Simulation summary

| Crystal | Case | Theory | Remark | O 1s binding energy (referenced to the vacuum level of the adsorbate-free surface, calibrated to one measured line) [eV] | XPS chemical shift of O 1s from the substrate component [eV] |
|---|---|---|---|---|---|
| α-cristobalite SiO2(101) surface with 4.9 single silanol groups per nm² | surface O atom (bonded to H and Si, and to La of the adsorbate; 0.2 Å below the adsorbate-free surface's top heavy atom) beside the adsorbed product of the step O-La(C5H5)2* + O3 → O-La(C5H5)(C5H5O3)* (earlier: LaCp3 binds at O-H and loses Cp as CpH), adsorption density 0.61 nm⁻² | PBEsol ΔSCF on r2SCAN+rVV10 geometries | its lab check passed, but had no case like this; the product may have lower forms | 537.89 | -0.05 |
| bare monoclinic ZrO2(-111) | surface O atom (bonded to 2 Zr, and to C of the adsorbate; 0.1 Å above the adsorbate-free surface's top heavy atom) beside intact adsorbed W(CO)6, coverage 0.75 per nm² | HSE06 ΔSCF on r2SCAN+rVV10 geometries | its lab check passed, but had no case like this | 536.46 | 1.28 |